First-principles data

Compound  Symmetry  System  Functional  Remark  Result
wz-GaN with Sc on 16.7% of all cation sites, added plane by plane to adjacent (0001) layers  -  stress-free, Ga40Sc8N48 cell, single domain  r2SCAN meta-GGA  the same calculation in r2SCAN+rVV10 missed its lab check  piezoelectric constant d33 3.4 pm/V; piezoelectric constant d31 -1.6 pm/V; piezoelectric constant d15 -4.3 pm/V; piezoelectric constant d33,f of a clamped film (along c) 2.37 pm/V
aqueous-phase [Ta(C2O4)(OH)4]−  -  octahedral, singlet, ligand bound by 2 carboxyl O; ligand, in any protonation state: oxalate  B3LYP-D4/C-PCM with 12 explicit outer waters  -  mean bond length from Ta to the ligand's carboxyl O 2.151 Å; mean bond length from Ta to hydroxide 1.945 Å; number of hydrogen bonds donated to the outer waters 4; number of hydrogen bonds accepted from the outer waters 7
densified amorphous SiO2  -  reaction Si-O + HF → Si-F + H-O of one molecule with one Si-O bond, at one 1.62 Å bond picked as typical, with the attacked Si bonded to 4 O, and the leaving O to 2 Si at an angle of 139° to the bond  PBE0-D3(BJ) on r²SCAN+rVV10 geometries  not checked against measurements; the glass is a bond-switching model  energy of the molecule beside the bond before it reacts (relative to the free gas and the empty glass) 0.09 eV
gaseous GaH  -  -  ωB97M-V//PBE0-D3(BJ)  -  ground-state spin multiplicity 1
Zr–O bond cleavage in Zr(OH)2F-OZr(OH)3 (a cluster model of ZrO2) by OH⁻ in aqueous solution  -  3 further explicit waters, etchant at 1 mol/L, hydrolysis  PBE0-D3(BJ)/SMD//B3LYP-D4  this method missed its lab check; the change with temperature is unreliable; the metal has fewer neighbors than in many solids, so may react far more easily than its film; the metal may hold too few waters; ωB97M-V's barriers on metals are below measured ones; forms with a further bridge, which can be much lower, were left out  log10 of the Eyring rate per bond in s⁻¹ (80 °C, 1 mol/L of etchant) 5.7
gas-phase reaction TaMe → Ta + Me  -  -  PBE0-D3(BJ)  -  Ta-C distance to the leaving ligand in the reactant 2.063 Å; total Wiberg-Mayer bond order to the leaving ligand 1.08; relaxed force constant of the bond that breaks 252 N/m; Bader charge on the leaving ligand in the reactant -0.45 e; electronic dissociation energy to unrelaxed fragments 293 kJ/mol
Sr2Pb3  P4/mbm  r2SCAN structure  r²SCAN+SOC  -  mean Fermi velocity 5.32 ×10⁵ m/s
V_O near the a-Al2O3/a-InGa3Zn2O8 interface  -  4.0 Å into the amorphous InGa3Zn2O8 from interface 1, at a site bonded to 2 Ga + 1 In  HSE06 hybrid DFT  one site in one model  net spin moment (charge state 0) 0.00 μB; shortest distance across the vacancy, Ga-Ga (charge state 0) 2.61 Å
Sm-doped polar orthorhombic ZrO2 (Pca2₁) with Sm on 6.25% of cation sites and charge-compensating vacancies on 1.56% of O sites  -  stress-free, one quasi-random Zr30Sm2O63 cell  r²SCAN+rVV10  -  mean Born effective charge of Sm 4.11 e; mean Born effective charge of Zr 5.35 e; mean Born effective charge of O -2.68 e
dissociation of adsorbed HCl into Cl* and H* on Mo(110) at a Cl precoverage of 5.3 nm⁻²  -  1.12 nm² cell  RPBE//rev-vdW-DF2  any barrier to entering the layer is left out; the saddle is mainly another motion than the bond's breaking  energy of the transition state relative to the gas-phase reactant 0.48 eV
single Ag atom on freestanding graphene with a double vacancy  -  at its deepest site  r²SCAN+rVV10  -  distance from the sheet's mid-plane 0.34 Å; Bader charge of Ag 0.67 e; shortest Ag-C distance 1.98 Å
clean (0001) facet of Ru  -  reaction MoO2Cl2 → MoO2Cl* + Cl* at a full inhibitor layer of acetic acid (bound by AcOH → C2H3O2* + ½ H2; 7.6 per nm²), 1.57 nm² cell  r²SCAN+rVV10  the inhibitors move aside, over an unknown barrier  reacting Mo-Cl distance at the transition state 2.60 Å; reacting Cl-Ru distance at the transition state 2.86 Å
hydroxylated m-HfO2(-111) with terminal and bridging OH coverages of 2.3 and 2.3 nm⁻²  -  surface O atom (bonded to Hf, and to Hf of the adsorbate; accepting an H bond from O; level with the adsorbate-free surface's top heavy atom) beside the adsorbed product of the step O-Hf(NMe2)3* → O-HfH(NMe2)2* + MeN=CH2 (earlier: Hf(NMe2)4 binds at O-H and loses NMe2 as HNMe2), coverage 0.76 per nm²  r²SCAN ΔSCF on r²SCAN+rVV10 geometries  its lab check passed, but had no case like this; the product may have lower forms  core-level O 1s binding energy (from the vacuum level of the adsorbate-free surface, calibrated to one measured line) 535.13 eV; core-level O 1s binding-energy shift (relative to the substrate's own line) -0.07 eV; initial-state part of the O 1s shift (relative to the substrate's own line) -0.13 eV; final-state (screening) part of the O 1s shift (relative to the substrate's own line) 0.06 eV
CH2CHCH* + O* -> CHCHCH* + OH* on Co (0001)  -  -  optB88-vdW//rev-vdW-DF2  the same calculation in rev-vdW-DF2 missed its lab check  activation barrier from the separately adsorbed reactants 1.12 eV
amorphous InGaZnO4 of low density (5.24 g/cm³)  -  Zn atom (bonded to 4 O; 3.61 Å from the defect) at an O vacancy holding one H (charge -1; as H on metal; the missing O was bonded to 2 Ga and 1 Zn; nearest metals Ga at 2.0 Å, Ga at 2.2 Å, In at 2.6 Å, Zn at 2.6 Å and Ga at 3.3 Å)  LAK on r²SCAN geometries  such values missed their lab check; a learned potential made the glass; it may ionize in a larger cell; metals trap two of the electrons, and in HSE06 such forms are almost never as stable as charge +1  quadrupole coupling C_Q of ⁶⁷Zn 23.3 MHz
clean (111) facet of Cu  -  Hf(NO3)4 adsorbed on a full inhibitor layer of acetylacetone (enol) (bound by Hacac → C5H7O2* + ½ H2; 2.7 per nm²), 1.48 nm² cell, gas at 10 Pa  transition-state theory on optB88-vdW//r²SCAN+rVV10  not checked against measurements; the inhibitors move aside, over an unknown barrier; with estimated vibrations  log10 of the equilibrium fractional coverage by the intact molecule, ignoring reactions (250 °C) 0.0
Au_6 on Si(111):CH3, one CH3 per outermost Si atom  -  lowest form found, unreacted with the surface  DFT (PBEsol)  the same calculation in r2SCAN+rVV10 missed its lab check; may include a change of the surface itself; a larger cell may hold a lower, longer shape  energy to detach one atom as an isolated adatom 3.06 eV
wurtzite AlN with Mg on 16.7% of the cation sites and Ge on 16.7% of the cation sites  -  stress-free, one quasi-random Al32Mg8Ge8N48 cell  DFT-LDA  -  static permittivity perpendicular to c (at fixed strain) 8.59; static permittivity along c (at fixed strain) 9.87
amorphous In-Ga-Zn-O (In:Ga:Zn = 5:1:3)  -  O atom (neighbours Ga at 1.79 Å (which has 3 O), Zn at 2.01 Å (4 O), In at 2.16 Å (6 O); 3.21 Å from the defect) at an O vacancy (charge +1; the missing O was bonded to 2 In, 1 Ga and 1 Zn; nearest metals Ga at 2.1 Å, In at 2.2 Å, In at 2.5 Å, Zn at 2.5 Å and In at 3.5 Å)  HSE06 on r²SCAN geometries  not checked against measurements; a learned potential made the glass; the structure isn't a minimum in HSE06; it may ionize in a larger cell; this form is never the stable one in HSE06  isotropic ¹⁷O hyperfine coupling -30.6 MHz; principal ¹⁷O hyperfine value (smallest in size) -23.2 MHz; principal ¹⁷O hyperfine value (middle in size) -23.5 MHz; principal ¹⁷O hyperfine value (largest in size) -45.1 MHz
am-Ga2O3  -  O atom (bonded to 3 Ga; 1.57 Å from the defect) at interstitial H (charge +1; as a hydroxyl; nearest metals Ga at 2.3 Å, Ga at 2.4 Å, Ga at 2.4 Å, Ga at 2.8 Å and Ga at 3.0 Å)  LAK on r²SCAN geometries  such values missed their lab check; a learned potential made the glass  quadrupole coupling C_Q of ¹⁷O 2.41 MHz
AlN  P63mc  In on Al's site at the prismatic stacking fault on (11-20), with a shift of 1/2[1-101], charge 0  HSE06 on r²SCAN geometries  not checked against measurements  segregation energy (on the site nearest the fault plane, negative if bound) -0.213 eV
ZrCl4 on H-terminated diamond(100)-(2×1), one H per dimer atom  -  coverage 0.99 per nm², intact  r²SCAN+rVV10  -  deformation energy of the surface 0.00 eV; deformation energy of the adsorbate 0.00 eV; interaction energy of the deformed adsorbate and surface -0.39 eV; nonlocal dispersion term of the adsorption energy -0.32 eV; zero-point energy change on adsorption 0.01 eV; highest harmonic wavenumber of the adsorbate 425 cm-1
180-degree domain wall lying in (010) in ferroelectric Pca21 ZrO2  -  with the tetragonal pattern reversed and the polar layers in register, which is locally Pbca, strained across the polar axis by 0% along a and +1.5% along b  r2SCAN meta-GGA  not checked against measurements  wall energy 4.6 mJ/m²; barrier for the whole wall to move one step (with oxygen crossing the cation plane) 208.6 mJ/m²; change in polarization across the wall (with oxygen crossing the cation plane) 137.9 μC/cm²
one Y atom on free-standing monolayer 1H-MoSe2 with one Se vacancy in the upper face  -  -  rev-vdW-DF2 on r²SCAN+rVV10 geometries  not checked against measurements  barrier to pass through the sheet from where it lands (from above) 4.84 eV; barrier to pass through the sheet from where it lands (from below) 1.78 eV
the aqueous cleavage of the Ga-Sb bond of GaCl2(H2O)-SbH2 (a cluster model of GaSb) by H3PO4  -  3 further explicit waters, etchant at 1 mol/L, direct path with no adduct  PBE0-D3(BJ)/SMD//B3LYP-D4  this method missed its lab check; the change with temperature is unreliable; a lower path may exist; the metal has fewer neighbors than in many solids, so may react far more easily than its film; the metal may hold too few waters; ωB97M-V's barriers on metals are below measured ones  log10 of the Eyring rate per bond in s⁻¹ (80 °C, 1 mol/L of etchant) -5.6; log10 of the Eyring rate per bond in s⁻¹ (160 °C, 1 mol/L of etchant) -2.5
tetragonal (P42/nmc) phase of HfO2 doped with La on 12.5% of cation sites, with 3.12% of the O sites vacant for charge compensation  -  clamped to the polar phase's (111) plane at 0% biaxial strain, in its own lowest orientation, one quasi-random Hf28La4O62 cell  DFT-LDA  not checked against measurements; the tetragonal cell is distorted, and is tetragonal only on average; nearer to cubic than to tetragonal  calculated band gap (counting any defect levels) 3.93 eV
amorphous Si3N4 with surface densities of 4.3 NH2 and 4.3 NH per nm²  -  reaction N-H* + SiH(NMe2)3 → N-SiH(NMe2)2* + HNMe2 (SiH(NMe2)3 = tris(dimethylamino)silane), 1.16 nm² cell, gas at 10 Pa  transition-state theory on rev-vdW-DF2//r²SCAN+rVV10  this method missed its lab check on sticking probabilities; its edge-sharing tetrahedra may be unusually reactive; one patch of a glass that a learned potential made; the adsorbed and transition states count from slightly different forms of the surface; the slab has a lower form  log10 of the net rate per site in s⁻¹, ignoring competing reactions (150 °C) -8.6; log10 of the net rate per site in s⁻¹, ignoring competing reactions (250 °C) -7.5; log10 of the net rate per site in s⁻¹, ignoring competing reactions (350 °C) -6.7; log10 of the net rate per site in s⁻¹, ignoring competing reactions (450 °C) -6.1
gaseous Hf(NMe2)2(OH)  -  name: bis(dimethylamido)(hydroxo)hafnium  ωB97M-V//ωB97X-D3(BJ)  -  change in the cation's energy on relaxing from the neutral's geometry -0.25 eV; change in the anion's energy on relaxing from the neutral's geometry -0.11 eV
Y on Hf's site near the interface of monoclinic HfO2(001) on amorphous SiO2  -  0.9 Å into the monoclinic HfO2 from interface 2, at a site bonded to 7 O  HISS  one site in one model; a metastable level in HSE06; the same calculation in HSE06 missed its lab check  transition level above valence band of monoclinic HfO2 (+1/0) 2.07 eV; transition level above valence band of monoclinic HfO2 (0/-1) 2.03 eV
4H-SiC  P63mc  B on Si's site, 4H polytype, hexagonal (h) Si site, charge -1, no free-carrier scattering, 1e20 defects/cm³, 300 K, relaxation-time approximation  r²SCAN + T-matrix and Boltzmann transport  this method missed its lab check on dopants that give free carriers; the defect's scattering is probably a little low  phonon frequency (below which 50% of the heat is carried) 4.4 THz; phonon mean free path (below which 50% of the heat is carried) 970 nm
amorphous In-Ga oxide (In:Ga = 1:2)  -  In atom (bonded to 4 O and 1 H; to 6 O without the defect; 2.00 Å from the defect) at an O vacancy holding two H (charge 0; as two H on metals; the missing O was bonded to 1 In and 2 Ga; nearest metals Ga at 1.9 Å, In at 2.4 Å, In at 3.1 Å, Ga at 3.3 Å and Ga at 3.4 Å)  r2SCAN meta-GGA  not checked against measurements; a learned potential made the glass; includes a lasting rearrangement of the glass; with the core hole its sign may differ  initial-state In 1s binding-energy shift (relative to its element's mean in the defect-free film) -0.23 eV; initial-state In 1s binding-energy shift (relative to the same atom without the defect) 0.06 eV
amorphous In-Ga-Zn-O (In:Ga:Zn = 5:1:6)  -  In atom (with a share of the trapped electrons; neighbours O at 2.08, 2.24 and 2.26 Å; nearest metal In at 2.93 Å; 1.35 Å from the defect) at an O vacancy (charge 0; the missing O was bonded to 3 In; nearest metals In at 1.3 Å, In at 2.2 Å, In at 3.0 Å, Zn at 3.3 Å and In at 3.3 Å)  r2SCAN meta-GGA  such values missed their lab check, which had only other elements; a learned potential made the glass; includes a lasting rearrangement of the glass; the sign means little, as η is near 1  quadrupole coupling C_Q of ¹¹⁵In 315 MHz; field-gradient asymmetry η 0.94